| formula | space group | method | electron effective mass [mₑ] |
|---|---|---|---|
| Pb2Cu7(AsO4)6 | P-1 | r2SCAN | 9.10 |